First-principles data

r2SCAN on HSE06 geometries predicts that the Ti_{Hf}-Zr_{Hf} associate in monoclinic HfO2 (P2_1/c) (charge +1, spin 1/2, about C1 symmetry, nucleus: O with 1 Ti at 1.88 Å and 2 Hf at 2.16 to 2.21 Å, 2.59 Å from the atom with the most spin) has an e²qQ/h for ¹⁷O of -1.97 MHz and a net spin within the atom's Voronoi cell of 0.110 electrons.